DFT results

## (001)-(2×1) surface of Si with a Ge surface layer one atom thick, clean away from the reaction site, reaction C2H5* → H* + C2H4(g) (β-hydride elimination; the group's β H atom goes to a surface Ge atom that is two bonds from its site) at the two atoms of one dimer (Ge-C2H5 and Ge-H), 2.36 nm² supercell
r2SCAN+rVV10 results
transition-state interatomic distance of the H–Ge bond made in the reaction: 1.60 angstrom
R(C-H) in the transition-state geometry, bond broken: 1.96 angstrom
TS bond length of the shorter of the two Ge–C bonds that are cleaved: 2.30 angstrom
transition-state interatomic distance of the Ge–C bond broken in the reaction, larger of two values: 3.19 angstrom
νi(TS), lower bound: 425 cm-1

## Ge(100)-(2×1), with one H on each dimer atom, reaction BuSH → SBu* + H* (by S-H scission; BuSH = butanethiol), 1.28 nm² cell
r2SCAN+rVV10 results
dTS(H–Ge) of the bond formed in the reaction: 2.75 angstrom
dTS(S–Ge) of the bond formed in the reaction: 2.50 angstrom
S–H separation at the saddle point for the bond that breaks: 1.35 angstrom
lower bound on the imaginary frequency along the reaction coordinate at the transition state: 129 cm-1
ZPE correction to ETS (reference: separated reactants): 0.00 eV

## otherwise clean Ge(001)-2×1, reaction GeH3* → GeH2* + H* (decomposition of an adsorbed fragment; the group's H moves to a surface Ge atom that is three or more bonds from its site, and its Ge atom bonds to a surface Ge atom that is two bonds from its site) at the two atoms of one dimer (Ge-GeH3 and Sn-H), 2.56 nm² cell
r2SCAN+rVV10 results
remark: the saddle covers only part of the step
transition-state interatomic distance of the H–Ge bond made in the reaction: 1.62 angstrom
transition-state interatomic distance of the Ge–Ge bond made in the reaction: 4.26 angstrom
R(Ge-H) in the transition-state geometry, bond broken: 2.48 angstrom
νi(TS), lower bound: 225 cm-1